At the HSE level, AgAl3As2Te2 in C2, no. 5 shows a computed energy gap of 1.82 eV.
According to r²SCAN, Bi3MoO36Ta12 in P1, no. 1 has a volume of 12.9 Å³ per atom.
According to HSE06+D3, Sb2Te2S in R-3m has an enthalpy of formation of -0.18 eV per atom.
At the r²SCAN level, the ordered Sr0.5Ca0.5P (10-11) surface in P-62m, no. 189 shows a surface energy per unit area of 0.86 J/m2.
At the r²SCAN level, barium (Ba) in Im-3m, no. 229 shows a shear modulus G of 6 GPa and an E of 15 GPa. Experiment gives it a shear modulus of 4.91 GPa and a Young's modulus of 12.8 GPa (bcc, 300 K, annealed).
At the r²SCANh level, As32CaGa16Mg7Si8 in I-42m, no. 121 shows a computed Eg^SOC of 1.54 eV, a ρ_calc of 4.42 g/cm^3 and a formation energy ΔEcp relative to the most competing phases of 38 meV per atom.
According to r²SCAN, Nb2OsTc in Fm-3m, no. 225 has a compression modulus of 270 GPa.
According to HSE, O8SnTi3 in Cmmm, no. 65 has a net magnetic moment μ of 0.00 Bohr magnetons per atom.